Q: What does r2SCAN+rVV10 give for the reaction [C5H7O2]* + Hf(NMe2)4 → NMe2* + [C5H7O2]Hf(NMe2)3* (Hf(NMe2)4 = tetrakis(dimethylamido)hafnium) at a full inhibitor layer of acetylacetone (enol) (bound by Hacac + OH* → C5H7O2* + H2O; 3.1 per nm²) on OH-terminated amorphous Ta2O5 (4.7 OH nm⁻²) (1.27 nm² of surface per supercell) (remark: an unconfirmed saddle; one patch of a glass that a learned potential made; the slab has a lower form)?
A: The atoms-in-molecules (AIM) charge of the reacting Ta atom at the transition state is 2.97 e, the atoms-in-molecules (AIM) charge of the reacting O atom at the transition state is -1.26 e, the atoms-in-molecules (AIM) charge of the reacting Hf atom at the transition state is 2.48 e and the atoms-in-molecules (AIM) charge of the reacting N atom at the transition state is -1.25 e.